Computed values

formula, symmetry, case, functional, remark, result, lab value
In2TaSbO8, Cm, -, GGA-PBEsol, -, density ρ 7.115 g/cm^3; mean nearest-neighbour distance 1.993 Å; a-axis lattice constant 15.64 Å; lattice constant b 3.748 Å; unit-cell edge length c 5.258 Å; β angle of the conventional unit cell 90.73 °, -
NaLi2Sc3N3Cl3, Cm, -, revPBE, doubtful, average electron effective mass 0.93 m₀, -
VCoSi, F-43m, "(110) surface, 7.7 Å film", GGA-PBEsol, doubtful: it includes the strain energy of another functional's geometry, surface formation energy 3.09 J/m², -
wurtzite MgTe(10-10) slab, -, 12.0 Å thick film, GGA-PBE, -, surface formation energy 0.29 J/m², -
Al5GaAs2Sb4, C2, "neutral Sb vacancy (next to 3 Al and 1 Ga), 36-atom simulation cell", GGA-PBE, "doubtful: the moment doesn't fit the electron count, so bands are partly filled on this k-mesh", total magnetic moment per cell 0.527 Bohr magnetons; maximum local spin moment 0.248 Bohr magnetons, -
C15 ZrFe2, -, "Fe-site Pt, substitution level 1/16", BLYP, -, "near-Fermi-level density of states (DOS, window half-width ≈ 0.4 eV) 0.968 states/eV per atom; spin polarization near E_F -20.31 %; total magnetic moment per cell 22.5 Bohr magnetons; maximum local spin moment 1.729 Bohr magnetons", -
rhombohedral Sb, R-3m, "(0001) surface, 11.0 Å film", DFT-LDA, -, "near-Fermi-level density of states (DOS, window half-width ≈ 0.2 eV) 0.086 states/eV per atom", -
In2CN(11-20) slab, R-3m, 10.0 Å thick film, GGA-PBE, -, mean nearest-neighbour distance 2.315 Å; slab thickness between the outermost nuclei 8.342 Å; shortest interatomic distance 2.219 Å, -
ordered Al0.25Ga0.75Sb, P-43m, "Al-site Sn, substitution level 1/4", GGA-PBE, -, calculated energy of the lowest unoccupied state relative to the highest occupied state 0.000 eV, -
rock-salt NaCl(110) slab, Fm-3m, 7.9 Å thick film, revPBE, -, calculated energy gap 4.51 eV, bulk NaCl (Fm-3m): band gap 8.81 eV
ordered Ba1.5Sr0.5H3NSe6, P-6, "Se-site P (2-fold site), substitution level 1/12", PW91, -, total magnetic moment per cell 1 Bohr magnetons; maximum local spin moment 0.354 Bohr magnetons, -
CuGaSTe(11-20) slab, R3m, 4.0 Å thick film, GGA-PBEsol, -, mean nearest-neighbour distance 2.303 Å; slab thickness between the outermost nuclei 2.398 Å; shortest interatomic distance 2.196 Å, -